potassium sulphide (Fm-3m, No. 225), +1% uniaxial deformation along [111]; HSE06@PBE; calculated smallest direct gap: 3.541 eV
NbMoGe4 (P4/mmm); PBEsol; volume: 15.4 Å³ per atom
SnSi3 (P3m1), -2% biaxial strain in the (0001) plane; LAK; energy relative to the unstrained cell: 11.80 meV/atom; mean in-plane stress, positive in tension: -4.012 GPa
HfTiN (Pmn2_1, No. 31); PBEsol; lowest optical phonon at the zone centre (negative if imaginary): 57.73 cm⁻¹; electron-phonon coupling constant λ: 0.419; electrons' mean free path at 300 K: 5.143 nm